| Compound | Case | Functional | Remark | log10 of the desorption rate constant in s⁻¹ at 200 °C | log10 of the desorption rate constant in s⁻¹ at 300 °C | log10 of the desorption rate constant in s⁻¹ at 400 °C |
|---|---|---|---|---|---|---|
| CH2NH on Si-terminated HfSi(210) (b < c < a setting) | - | detailed balance with unit sticking on optB88-vdW//rev-vdW-DF2 | the same calculation in rev-vdW-DF2 missed its lab check on binding energies | -1.3 | 2.0 | 4.3 |
| F(ads) on Ir(111) | - | detailed balance with unit sticking on optB88-vdW//rev-vdW-DF2 | the same calculation in rev-vdW-DF2 missed its lab check on binding energies | -23.7 | -17.1 | -12.4 |
| Cu(P(CH3)3)(acac) adsorbed on Al-terminated θ-CuAl2(001) | acac: acetylacetonate | detailed balance with unit sticking on optB88-vdW//rev-vdW-DF2 | the same calculation in rev-vdW-DF2 missed its lab check on binding energies; a bond is so stretched that an adsorbate may be little more than its pieces | -21.6 | -14.3 | -9.2 |
| C2H2 adspecies on the Si termination of tetragonal WSi2(112) | - | detailed balance with unit sticking on optB88-vdW//rev-vdW-DF2 | the same calculation in rev-vdW-DF2 missed its lab check on binding energies | -5.1 | -1.2 | 1.6 |
| MoOI3 on Si-terminated Mo3Si(110) | - | detailed balance with unit sticking on optB88-vdW//rev-vdW-DF2 | the same calculation in rev-vdW-DF2 missed its lab check on binding energies | -23.4 | -16.0 | -10.8 |
| CH3F on Si-terminated CoSi2(111) | - | detailed balance with unit sticking on rev-vdW-DF2 | this method missed its lab check on binding energies | 12.4 | 12.5 | 12.6 |
| AlH2(dmap) adsorbed on Al/Ni-terminated NiAl(110) | dmap: 1-dimethylamino-2-propoxide | detailed balance with unit sticking on rev-vdW-DF2 | this method missed its lab check on binding energies | -4.3 | -0.5 | 2.2 |
| HN(CH3)2 adspecies on the Si termination of tetragonal MoSi2(112) | - | detailed balance with unit sticking on optB88-vdW//rev-vdW-DF2 | the same calculation in rev-vdW-DF2 missed its lab check on binding energies | 2.9 | 5.2 | 6.9 |
| MoF4 adsorbed on Mo(110) | - | detailed balance with unit sticking on optB88-vdW//rev-vdW-DF2 | the same calculation in rev-vdW-DF2 missed its lab check on binding energies | -26.2 | -18.3 | -12.8 |
| TiCl3/TiN(100) with mixed N/Ti termination | - | detailed balance with unit sticking on optB88-vdW//rev-vdW-DF2 | the same calculation in rev-vdW-DF2 missed its lab check on binding energies | -17.4 | -11.2 | -7.0 |
| cyclic adsorbate cyclo[CH2CH2CH2CH2CH2CH2CHCH] on a Rh(211) slab | - | detailed balance with unit sticking on r2SCAN+rVV10//rev-vdW-DF2 | the same calculation in rev-vdW-DF2 missed its lab check on binding energies; the slab's lower magnetic state isn't used | -7.8 | -3.4 | -0.3 |
| Al(CH2CHCH2)Cl2/CoAl(110) with mixed Al/Co termination | - | detailed balance with unit sticking on rev-vdW-DF2 | this method missed its lab check on binding energies; some starts fell apart, so it may be short-lived | -12.3 | -6.9 | -3.1 |
| iPr-dad adsorbed on Ni(111) | iPr-dad: 1,4-diisopropyl-1,4-diazabutadiene | detailed balance with unit sticking on rev-vdW-DF2 | this method missed its lab check on binding energies | -8.1 | -3.2 | 0.2 |
| Al-terminated Al3Ti(110) slab with adsorbed cyclo[CH2CH2CH2CHCH] | - | detailed balance with unit sticking on rev-vdW-DF2 | this method missed its lab check on binding energies | 11.0 | 11.8 | 12.3 |
| HMe-amd adsorbed on Co/Si-terminated CoSi(100) | HMe-amd: N,N'-dimethylacetamidine | detailed balance with unit sticking on rev-vdW-DF2 | this method missed its lab check on binding energies | -0.1 | 3.3 | 5.7 |
| SiF4 on the Si-terminated (111) surface of C54-phase TiSi2 | - | detailed balance with unit sticking on rev-vdW-DF2 | this method missed its lab check on binding energies | 13.3 | 13.4 | 13.5 |
| Al(CH3)2F adsorbed on Al-terminated Al3Ta(110) | - | detailed balance with unit sticking on RPBE//rev-vdW-DF2 | the same calculation in rev-vdW-DF2 missed its lab check on binding energies | 10.9 | 12.2 | 13.0 |
| CH3CCH adsorbed on Ru(0001) | - | detailed balance with unit sticking on RPBE//rev-vdW-DF2 | the same calculation in rev-vdW-DF2 missed its lab check on binding energies | -5.0 | -1.2 | 1.5 |
| CH3N(CH3)CH2C(CH3)O on Si-terminated NiSi2(111) | - | detailed balance with unit sticking on r2SCAN+rVV10//rev-vdW-DF2 | the same calculation in rev-vdW-DF2 missed its lab check on binding energies | -0.7 | 3.0 | 5.6 |
| HBr on Si-terminated TiSi(210) (b < c < a setting) | - | detailed balance with unit sticking on optB88-vdW//rev-vdW-DF2 | the same calculation in rev-vdW-DF2 missed its lab check on binding energies | 9.2 | 10.1 | 10.7 |
| O2 on Ru/Si-terminated RuSi(110) (CsCl prototype) | - | detailed balance with unit sticking on r2SCAN+rVV10//rev-vdW-DF2 | the same calculation in rev-vdW-DF2 missed its lab check on binding energies | 0.6 | 3.3 | 5.3 |
| CH4/NiSi(111) with mixed Ni/Si termination | - | detailed balance with unit sticking on r2SCAN+rVV10//rev-vdW-DF2 | the same calculation in rev-vdW-DF2 missed its lab check on binding energies | 11.1 | 11.2 | 11.2 |
| H2O adsorption on Ni-terminated δ-Ni2Si(100), axes ordered b < a < c | - | detailed balance with unit sticking on optB88-vdW//rev-vdW-DF2 | the same calculation in rev-vdW-DF2 missed its lab check on binding energies | 8.6 | 9.6 | 10.2 |
| CH3CCH/γ-TiAl(110) (Al-terminated) | - | detailed balance with unit sticking on RPBE//rev-vdW-DF2 | the same calculation in rev-vdW-DF2 missed its lab check on binding energies | 1.9 | 4.6 | 6.5 |